DFT results

The reaction O-H* + Mo(C6H6)2 → O-Mo(C6H6)(C6H6·H)* on β-Si<sub>3</sub>N<sub>4</sub>(0001) slab carrying 6.0 OH and 6.0 NH surface groups per nm² (in-plane cell area 1.50 nm²) was studied in ωB97M-V//r2SCAN+rVV10 (remark: r2SCAN+rVV10 missed its lab check on barriers; a lower path may exist; the slab has a lower form), where its activation barrier (from the adsorbed state) equals 1.73 eV. Tetrakis(dimethylamido)molybdenum adsorbed on bare Co(0001) surface (in-plane cell area 0.84 nm²) was studied in transition-state theory on r2SCAN+rVV10 (remark: crowded by its periodic images), where its Arrhenius activation energy of molecular desorption (250 °C) equals 2.84 eV, its log10 of the prefactor of molecular desorption in s⁻¹ (250 °C) equals 22.5, its log10 of the rate constant of molecular desorption in s⁻¹ (150 °C) equals -11.4, its log10 of the rate constant of molecular desorption in s⁻¹ (250 °C) equals -4.9, its log10 of the rate constant of molecular desorption in s⁻¹ (350 °C) equals -0.5 and its log10 of the rate constant of molecular desorption in s⁻¹ (450 °C) equals 2.6. Within GGA-PBEsol, Ba<sub>3</sub>Ti<sub>2</sub>O<sub>7</sub> (Ruddlesden-Popper) (I4/mmm film, (001) orientation, biaxial strain of -2%, a ≤ b along the ideal Ruddlesden-Popper axes) (remark: the same calculation in r2SCAN+rVV10 missed its lab check; r2SCAN+rVV10 missed a lab check of how strain shifts anatase's soft mode) is found to have a soft-mode frequency along a of 98 cm-1, a soft-mode frequency along b of 98 cm-1, a soft-mode frequency along c of 136 cm-1, a soft-mode share of the ionic permittivity along a of 0.17, a soft-mode share of the ionic permittivity along b of 0.17 and a soft-mode share of the ionic permittivity along c of 0.21. A Zn atom (bonded to 5 O; 3.23 Å from the defect) at interstitial H (charge -1; as H on metal; nearest metals Zn at 1.8 Å, In at 1.9 Å, Zn at 2.0 Å, Zn at 3.0 Å and In at 3.1 Å) in indium zinc oxide (amorphous, 1 In per 1 Zn) was studied in r²SCAN (remark: not checked against measurements; a learned potential made the glass; it may ionize in a larger cell; usually not the lowest form at this charge; without the cell's charged background, about 0.2 eV higher per unit of positive charge; with the core hole its sign may differ), where its initial-state Zn 1s binding-energy shift (relative to its element's mean in the defect-free film) equals -0.26 eV and its initial-state Zn 1s binding-energy shift (relative to the same atom without the defect) equals -0.12 eV. A Ga atom (bonded to 4 O at 1.83 to 1.87 Å) in InGaZnO<sub>4</sub> (amorphous, quench rate = 270 K/ps) (no defects, quench #7) was studied in LAK on r2SCAN geometries (remark: such values missed their lab check; a learned potential made the glass), where its quadrupole coupling C_Q of ⁷¹Ga equals -9.0 MHz. Within TASK on r2SCAN+rVV10 geometries, WS<sub>2</sub> (2H polytype, P63/mmc) containing 7.7×10²⁰ Nb atoms per cm³ on 4.17% of its W lattice sites (layered bulk, neutral dopants in a periodic supercell, undoped r2SCAN+rVV10 lattice parameters, without SOC) (remark: not checked against measurements) is found to have a shift of the valence band edge on doping (aligned at the host's cores) of 0.091 eV, a spectral weight kept by the valence band edge of 97 %, a share of the valence band edge on Nb of 3.8 %, a shift of the conduction band edge on doping (aligned at the host's cores) of 0.031 eV, a spectral weight kept by the conduction band edge of 96 % and a share of the conduction band edge on Nb of 0.8 %. Within a mean-field microkinetic model on RPBE//rev-vdW-DF2 (worse than guessing on published processes), thermal atomic layer deposition of RhSi from RhF<sub>6</sub> and then SiH<sub>2</sub>Cl<sub>2</sub> on the silicon-terminated RhSi(011) surface (MnP structure, b < a < c) (doses: 10 Pa for 2 s then 100 Pa for 10 s, with 5 s purges) (remark: this model missed its lab check; some by-products' volatility is assumed; saturation is unsure, as dense layers rebuild the surface; no growth of RhSi, with solid RhF3 favoured; that may be false, as this functional puts deposition too far uphill) is found to have a net Rh growth per cycle (100 °C) of 0.00 atoms/nm², a net Si growth per cycle (100 °C) of 0.00 atoms/nm², a net Rh growth per cycle (200 °C) of 0.00 atoms/nm² and a net Si growth per cycle (200 °C) of 0.00 atoms/nm². Within r2SCAN+rVV10//rev-vdW-DF2, the reaction Rh(EtCp)(chd)* + O* → Rh(cyclo[CH2CHCHCHCHCH])(EtCp)* + OH* on Rh(211) (chd: 1,3-cyclohexadiene) (remark: the same calculation in rev-vdW-DF2 missed its lab check; the barrier may be too low, as DFT didn't follow the whole path; a much lower path may exist; the slab's lower magnetic state isn't used) is found to have an activation barrier from the separately adsorbed reactants of 1.90 eV.